Computed values

* Pb3 Se4 Sn1 [C2/m, no. 12], at 1 GPa: hybrid DFT (HSE06) mean atomic volume 28.3 Å³/atom
* CaMg5InGa [C2/c]: DFT (r2SCAN) (remark: doubtful: the k-mesh, or the interpolation on it, may be too coarse) bulk modulus B_0 39 GPa
* Ge2ZrSnO6 [P4/mmm]: MS1 50th-percentile optical transition energy 4.686 eV
* Ti3TaC3 [Cmcm], -1.6% biaxial strain in the (010) plane: PET-MAD-S 1.6 (machine-learned potential) mean atomic volume 11.4 Å³/atom
* Al1 Mo1 Ru1 [P-6m2, no. 187]: DFT (LDA) density of electronic states g(E) within roughly 0.2 eV on either side of the Fermi level 0.639 states/eV per atom, Fermi-surface average of v_F 4.969 10⁵ m/s
* Ca3 Fe2 O9 Ru1 [P4/mmm, no. 123], on the lattice of Sr3RuFe2O9: DFT (PBEsol) computed electronic band gap 0.00 eV
* Pt1 Zn7 [Fm-3m, no. 225]: DFT (PBEsol) density of electronic states g(E) within roughly 0.2 eV on either side of the Fermi level 0.228 states/eV per atom
* SnZnS2 [P-3m1]: DFT (PBEsol) Voigt–Reuss–Hill shear modulus 28.83 GPa, polycrystalline Young's modulus (Hill) 76.25 GPa, second-order elastic constant C11 102.0 GPa, second-order elastic constant C12 39.35 GPa, second-order elastic constant C13 54.81 GPa, second-order elastic constant C33 166.8 GPa